Computed values

LDA on r2SCAN+rVV10 geometries gives a free-standing (11-20) film of 3 cation layers cut from α (corundum, R-3c) Ga2O3 (indexed on a 5.0 × 5.0 × 13.4 Å cell, bare) (remark: not checked against measurements) an energy of the crystal that it was cut from relative to the bulk β (C2/m) phase of -6.1 meV per cation.